* a-SiO2 with an OH site density of 4.1 sites/nm², reaction Mo(CO)6 → Mo(CO)5* + CO at a full inhibitor layer of 1,3-dimethylimidazol-2-ylidene (bound by IMe + H* → C5H9N2*; 0.7 per nm²), 1.45 nm² cell, gas at 10 Pa: transition-state theory on HSE06-D3(BJ)//r2SCAN+rVV10 (remark: not checked against measurements; an unconfirmed saddle; one patch of a glass that a learned potential made; the slab has a lower form; with estimated vibrations) log10 of the net rate per site in s⁻¹ at 150 °C, for this reaction in the absence of competing ones -6.8, log10 of the net rate per site in s⁻¹ at 250 °C, for this reaction in the absence of competing ones -5.6, log10 of the net rate per site in s⁻¹ at 350 °C, for this reaction in the absence of competing ones -4.7
* amorphous Si3N4 with surface densities of 4.3 NH2 and 4.3 NH per nm², reaction N-H* + Ru(EtCp)2 → N-Ru(EtCp)* + EtCpH (Ru(EtCp)2 = bis(ethylcyclopentadienyl)ruthenium) at a full inhibitor layer of trichloro(propyl)silane (bound by Si(nPr)Cl3 + H* → SiC3H7Cl2* + HCl; 2.6 per nm²), 1.16 nm² cell, gas at 10 Pa: transition-state theory on ωB97M-V//r2SCAN+rVV10 (remark: not checked against measurements; a higher saddle may lie on the way; its edge-sharing tetrahedra may be unusually reactive; one patch of a glass that a learned potential made; the slab has a lower form; with estimated vibrations) log10 of the net rate per site in s⁻¹ at 150 °C, for this reaction in the absence of competing ones -44.9, log10 of the net rate per site in s⁻¹ at 250 °C, for this reaction in the absence of competing ones -36.6, log10 of the net rate per site in s⁻¹ at 350 °C, for this reaction in the absence of competing ones -30.9